MgAg$_{2}$SnTe$_{4}$ (No. 82), Si incorporated on the Sn sublattice (Si$_{Sn}$), 1 out of 5
functional: SCAN+rVV10
calculated widest band gap in the vicinity of the Fermi level: 0.550 eV
calculated energy gap between occupied and unoccupied states: 0.550 eV

antifluorite Mg$_{2}$C
functional: HSE
calculated widest band gap in the vicinity of the Fermi level: 1.399 eV
calculated energy gap between occupied and unoccupied states: 1.399 eV

ordered InGaS$_{1.5}$Se$_{1.5}$ (No. 146)
functional: r2SCAN0
calculated widest band gap in the vicinity of the Fermi level: 1.438 eV
calculated energy gap between occupied and unoccupied states: 1.438 eV

Tl$_{2}$Au$_{4}$S$_{3}$ (No. 59)
functional: GW (G0W0 from r2SCAN)
calculated widest band gap in the vicinity of the Fermi level: 1.469 eV
calculated energy gap between occupied and unoccupied states: 1.469 eV
measured: Tl2Au4S3 (phase not stated): band gap 1.63 eV (direct)